Simulation summary

CoC2N2S2, sheet, +3% uniaxial strain in its plane, at right angles to a shortest lattice vector; MACE-MPA-0 (machine-learned potential); lowest optical phonon at the zone centre (negative if imaginary) 155.9 cm⁻¹